| Formula | System | Method | Remark | N 1s XPS binding energy shift from the pristine host (initial-state approximation, one atom 0.8 Å away from the defect center) [eV] | Initial-state ΔE_B(N 1s), defective minus perfect crystal, for a single atom 2.0 Å from the defect centre (lower signed value of 2 site types there) [eV] | N 1s BE shift vs. defect-free bulk in the initial-state approximation (single atom 2.0 Å from the defect centre, higher-valued of 2 environments at this distance) [eV] | Initial-state N 1s core-level shift (CLS) in binding energy vs. pristine bulk, mean over 2 atoms 2.2 Å from the defect centre [eV] | Initial-state N 1s core-level shift (CLS) in binding energy vs. pristine bulk, mean over 2 atoms 3.3 Å from the defect centre [eV] | Initial-state N 1s core-level shift (CLS) in binding energy vs. pristine bulk, mean over 2 atoms 4.6 Å from the defect centre [eV] |
|---|---|---|---|---|---|---|---|---|---|
| wurtzite gallium nitride | defect pair of a N interstitial and Si on the Ga site, q = 0 | DFT-r2SCAN | such values missed their lab check | -0.77 | -0.80 | 0.16 | 0.40 | -0.15 | -0.35 |